{"formula": "rhombohedral Li2CaSnBr6", "sg": "R3, #146", "xc": "r2SCAN+rVV10", "convex hull distance ΔE_hull [meV atom⁻¹]": 28, "cohesive energy of the solid [eV per atom]": 3.39, "mass per unit volume [g/cm3]": 3.90, "ΔHf (incl. SOC) [eV per atom]": -1.599}
{"formula": "LiNbO3-type LiReO3", "xc": "r2SCAN", "plasma frequency [eV]": 2.36, "root mean square (RMS) electron velocity on the Fermi surface [×10⁵ m/s]": 2.20, "ρ·λ [×10⁻¹⁶ Ω m²]": 22.2, "ωp,min [eV]": 2.12, "ωp,max [eV]": 2.77, "product of bulk resistivity and mean free path (ρ0λ) along the optimal axis [×10⁻¹⁶ Ω m²]": 17.2}
{"formula": "orthorhombic BaLaPtTe3", "sg": "Cmcm, #63", "xc": "r2SCAN+rVV10", "real permittivity ε′ at 633 nm": 9.2, "ε2 at 633 nm": 2.7}
{"formula": "triclinic Mg(VO)4(PO4)4", "sg": "P1, #1", "xc": "r2SCAN+U", "magnetization M [μ_B/atom]": 0.07}
{"formula": "tetragonal Ti5Rh4Pt", "sg": "P4/mmm, #123", "xc": "r2SCAN", "d ln M/d ln V": 2.11, "bulk modulus [GPa]": 195}
{"formula": "tetragonal AlVSbO6", "sg": "P42nm, #102", "xc": "r2SCAN+U", "largest magnetic moment from the spin density integrated over an atomic sphere [μ_B]": 0.82, "avg. spin splitting (VBM − 1 eV to VBM) [eV]": 0.019, "average spin splitting in the lowest 1 eV of unoccupied states [eV]": 0.063, "E(best non-AM order) − E(best AM order) [meV per magnetic atom]": 1.3}
{"formula": "Ba2ZnSn7", "sg": "P-4m2", "xc": "r2SCAN", "interband ε2 at 0.5 eV": 35, "interband ε2 at 0.75 eV": 35, "interband ε2 at 1 eV": 37, "interband ε2 at 1.25 eV": 34, "interband ε2 at 1.5 eV": 25, "interband ε2 at 2 eV": 21}
{"formula": "orthorhombic Fe3Al (triiron aluminide)", "sg": "Immm, #71", "xc": "r2SCAN", "worst-axis resistivity scaling figure of merit ρ0 × λ [×10⁻¹⁶ Ω m²]": 11.7, "transport spin polarisation [%]": 68}
{"formula": "monoclinic Na3TcBr7", "sg": "Cm, #8", "xc": "r2SCAN+rVV10", "formation energy [eV per atom]": -1.18}
{"formula": "CaMn4S8", "sg": "R-3m", "xc": "r2SCAN", "shortest Mn–S bond length [angstrom]": 2.37, "shortest Ca–S bond length [angstrom]": 2.80}
{"formula": "K3DyHo2O6", "sg": "C2/m", "xc": "r2SCAN shifted to the HSE06 gap", "long-wavelength refractive index": 1.80, "optical dielectric constant": 3.25, "optical constant n at 589 nm": 1.83, "birefringence Δn at long wavelengths": 0.071, "birefringence Δn at 589 nm": 0.076, "Abbe number Vd": 43}
{"formula": "Sc2Mo", "sg": "P4/nmm", "xc": "r2SCAN", "unscreened Drude ħω_p [eV]": 2.79, "smallest principal value of unscreened ħω_p [eV]": 1.92, "lowest volume plasmon energy Ep [eV]": 11.60, "Q_LSP (−ε′/ε″) at 633 nm": 0.00, "solar-weighted absorptance of an optically thick sample [%]": 42, "light transmittance τv of a 10 nm layer [%]": 26}
{"formula": "CaLa2PtAl3Ge2", "sg": "Amm2", "xc": "r2SCAN", "plasma frequency [eV]": 2.57, "root mean square (RMS) electron velocity on the Fermi surface [×10⁵ m/s]": 3.45, "ρ·λ [×10⁻¹⁶ Ω m²]": 28.1, "ωp,min [eV]": 2.37, "ωp,max [eV]": 2.83, "product of bulk resistivity and mean free path (ρ0λ) along the optimal axis [×10⁻¹⁶ Ω m²]": 24.5}
{"formula": "monoclinic SnH2I2", "sg": "C2/m, #12", "xc": "HSE06", "calculated band gap Eg [eV]": 2.15}
{"formula": "tetragonal Mg4IrZn", "sg": "I4/mcm, #140", "xc": "r2SCAN", "wavelength of the reflectance dip [nm]": 400, "reflectance at the dip [%]": 52}
{"formula": "hexagonal Zr6AlAs2", "sg": "P-62m, #189", "xc": "r2SCAN", "shortest Zr–Al bond length [angstrom]": 2.70, "shortest Zr–As bond length [angstrom]": 2.80}
{"formula": "In2SiSeS2", "sg": "P-1", "xc": "r2SCAN+rVV10", "elastic constant C11 [GPa]": 37.5, "elastic constant C12 [GPa]": 8.4, "elastic constant C13 [GPa]": 10.9, "elastic constant C22 [GPa]": 40.4, "elastic constant C23 [GPa]": 8.5, "elastic constant C33 [GPa]": 43.6}
{"formula": "orthorhombic Pt5Ag3", "sg": "Amm2, #38", "xc": "r2SCAN", "interband ε2 at 3 eV": 10, "interband ε2 at 5 eV": 4.8}
{"formula": "cubic LuB12 (lutetium dodecaboride)", "sg": "Fm-3m, #225", "xc": "r2SCAN", "mean Bader basin volume V_Bader of Lu [Å^3]": 12.0, "mean Bader basin volume V_Bader of B [Å^3]": 7.6}
{"formula": "Li8As2Po", "sg": "Immm", "xc": "r2SCAN shifted to the HSE06 gap", "RI at 589 nm (along a)": 2.90, "b-axis refractive index at 589 nm": 3.07, "refractive index at 589 nm for light polarized along c": 2.95}
{"formula": "trigonal ScPd2ZnGa2", "sg": "P-3m1, #164", "xc": "r2SCAN", "unscreened Drude ħω_p [eV]": 5.72, "smallest principal value of unscreened ħω_p [eV]": 5.33, "lowest volume plasmon energy Ep [eV]": 13.64, "Q_LSP (−ε′/ε″) at 633 nm": 0.89, "solar-weighted absorptance of an optically thick sample [%]": 34, "light transmittance τv of a 10 nm layer [%]": 41}
{"formula": "monoclinic K2TlYO4", "sg": "P2/m, #10", "xc": "HSE06", "calculated band gap Eg [eV]": 2.64}
{"formula": "monoclinic C6H16Cl2GeP2", "sg": "C2/c, #15", "xc": "r2SCAN+rVV10", "convex hull distance ΔE_hull [meV atom⁻¹]": 22, "cohesive energy of the solid [eV per atom]": 3.91, "mass per unit volume [g/cm3]": 1.73}
{"formula": "α-Mn-type Ti5Re24", "xc": "r2SCAN", "real permittivity ε′ at 633 nm": 8.6, "ε2 at 633 nm": 42}
{"formula": "FeRuIrGa", "sg": "F-43m", "xc": "r2SCAN", "interband ε2 at 3 eV": 21, "interband ε2 at 5 eV": 8.2}
{"formula": "rhombohedral Pd3PtAl4", "sg": "R3, #146", "xc": "r2SCAN", "unscreened Drude ħω_p [eV]": 3.68, "smallest principal value of unscreened ħω_p [eV]": 3.57, "lowest volume plasmon energy Ep [eV]": 19.25, "Q_LSP (−ε′/ε″) at 633 nm": 0.24, "solar-weighted absorptance of an optically thick sample [%]": 45, "light transmittance τv of a 10 nm layer [%]": 33}
{"formula": "monoclinic Cs2Ag2MnCl6", "sg": "C2/m, #12", "xc": "HSE06", "calculated direct band gap [eV]": 3.56}
{"formula": "monoclinic BSF", "sg": "P21/m, #11", "xc": "r2SCAN+rVV10", "B0 [GPa]": 22}
{"formula": "rhombohedral Sr2P2Se6", "sg": "R-3, #148", "xc": "r2SCAN+rVV10", "conduction-band effective mass [m_e]": 1.30}
{"formula": "monoclinic Ba2Mg3F10", "sg": "C2/m, #12", "xc": "r2SCAN", "me* (21° from c*) [m_e]": 0.47, "electron effective mass along b [m_e]": 0.54, "effective electron mass at 21° to the a direction [m_e]": 0.58}
{"formula": "tetragonal YCu4Au8", "sg": "I4/mmm, #139", "xc": "r2SCAN", "bandgap calculated with spin–orbit coupling (SOC) [eV]": 0.00}
{"formula": "KBC3F5", "sg": "P21/c", "xc": "r2SCAN", "electron effective mass along a [m_e]": 2.6}